Simulation summary

Formula  Symmetry  Functional  Result
Al2 Co2 Y1  I4/mmm, No. 139  r²SCAN  mean Bader effective charge QB of Y 1.72 e; mean Bader effective charge QB of Co -2.19 e; mean Bader effective charge QB of Al 1.33 e
Br8 Rb3 Sr1 Tl3  R3̄m, No. 166  r2SCAN+rVV10  mean Bader effective charge QB of Rb 0.84 e; mean Bader effective charge QB of Tl 0.68 e; mean Bader effective charge QB of Sr 1.58 e; mean Bader effective charge QB of Br -0.77 e
In2Rh3O8  C2/m  r²SCAN  mean Bader effective charge QB of In 1.96 e; mean Bader effective charge QB of Rh 1.46 e; mean Bader effective charge QB of O -1.04 e
Cu2SnSeS2  Cmc21  r²SCAN  mean Bader effective charge QB of Cu 0.52 e; mean Bader effective charge QB of Sn 1.35 e; mean Bader effective charge QB of Se -0.70 e; mean Bader effective charge QB of S -0.85 e
C10H12CuN8O  P-1  r2SCAN+rVV10  mean Bader effective charge QB of Cu 1.14 e; mean Bader effective charge QB of C 0.20 e; mean Bader effective charge QB of O -1.27 e; mean Bader effective charge QB of N -0.51 e; mean Bader effective charge QB of H 0.18 e
BaAl2Te4  P4/nbm  r2SCAN+rVV10  mean Bader effective charge QB of Ba 1.45 e; mean Bader effective charge QB of Al 2.00 e; mean Bader effective charge QB of Te -1.36 e
Cr7 O12 Ti1  P1, No. 1  r2SCAN+U  mean Bader effective charge QB of Cr 1.86 e; mean Bader effective charge QB of Ti 2.08 e; mean Bader effective charge QB of O -1.26 e
Ba2 Hf1 O6 Pd1  Fm3̄m, No. 225  r²SCAN  mean Bader effective charge QB of Ba 1.58 e; mean Bader effective charge QB of Pd 1.54 e; mean Bader effective charge QB of Hf 2.63 e; mean Bader effective charge QB of O -1.22 e
Ca1 Cl5 Na1 Rb2  Cmcm, No. 63  r2SCAN+rVV10  mean Bader effective charge QB of Rb 0.85 e; mean Bader effective charge QB of Na 0.88 e; mean Bader effective charge QB of Ca 1.60 e; mean Bader effective charge QB of Cl -0.84 e
Cu1 La3 Pd3  C2/m, No. 12  r²SCAN  mean Bader effective charge QB of La 1.42 e; mean Bader effective charge QB of Pd -1.26 e; mean Bader effective charge QB of Cu -0.48 e
zircon-type LuAsO₄  -  r²SCAN  mean Bader effective charge QB of Lu 2.31 e; mean Bader effective charge QB of As 2.85 e; mean Bader effective charge QB of O -1.29 e
BaBi3  C2/m  r2SCAN+rVV10  mean Bader effective charge QB of Ba 1.26 e; mean Bader effective charge QB of Bi -0.42 e
La1 Mg11 Ni1  C2/m, No. 12  r²SCAN  mean Bader effective charge QB of La 1.08 e; mean Bader effective charge QB of Ni -6.05 e
Be2 F6 Zn1  C2/c, No. 15  r²SCAN  mean Bader effective charge QB of Zn 1.54 e; mean Bader effective charge QB of Be 1.79 e; mean Bader effective charge QB of F -0.85 e
NbFe2Ni9  P4/mmm  r²SCAN  mean Bader effective charge QB of Nb 1.27 e; mean Bader effective charge QB of Fe 0.54 e; mean Bader effective charge QB of Ni -0.26 e
Ga2 Ni3 Y1  P6/mmm, No. 191  r²SCAN  mean Bader effective charge QB of Y 1.71 e; mean Bader effective charge QB of Ni -0.56 e; mean Bader effective charge QB of Ga -0.02 e
Ge13 Rh4 Sm3  Pm3̄n, No. 223  r²SCAN  mean Bader effective charge QB of Sm 1.58 e; mean Bader effective charge QB of Rh -0.82 e; mean Bader effective charge QB of Ge -0.11 e
Fr2 O12 Po3 Ta1  R3̄m, No. 166  r²SCAN  mean Bader effective charge QB of Fr 0.93 e; mean Bader effective charge QB of Ta 3.04 e; mean Bader effective charge QB of Po 2.95 e; mean Bader effective charge QB of O -1.15 e
Ca1 Mg2 Mo1 N4  Pmn2₁, No. 31  r²SCAN  mean Bader effective charge QB of Ca 1.50 e; mean Bader effective charge QB of Mg 1.70 e; mean Bader effective charge QB of Mo 2.23 e; mean Bader effective charge QB of N -1.78 e
I1 Mo1 Na3 O7  P1̄, No. 2  r²SCAN  mean Bader effective charge QB of Na 0.89 e; mean Bader effective charge QB of Mo 2.70 e; mean Bader effective charge QB of I 2.66 e; mean Bader effective charge QB of O -1.15 e
Ag3 F8 Fe1  P1, No. 1  r2SCAN+U  mean Bader effective charge QB of Ag 1.14 e; mean Bader effective charge QB of Fe 2.12 e; mean Bader effective charge QB of F -0.69 e
As1 Cd1 Cs1 Se3  P2₁/c, No. 14  r2SCAN+rVV10  mean Bader effective charge QB of Cs 0.82 e; mean Bader effective charge QB of Cd 0.76 e; mean Bader effective charge QB of As 0.48 e; mean Bader effective charge QB of Se -0.69 e
Ge4 Pt3 Rh1 Sr2  P4̄m2, No. 115  r²SCAN  mean Bader effective charge QB of Sr 1.42 e; mean Bader effective charge QB of Rh -0.49 e; mean Bader effective charge QB of Pt -1.14 e; mean Bader effective charge QB of Ge 0.27 e
Ag1 Ba2 Mg1  Cmcm, No. 63  r²SCAN  mean Bader effective charge QB of Ba 0.93 e; mean Bader effective charge QB of Mg 0.07 e; mean Bader effective charge QB of Ag -1.93 e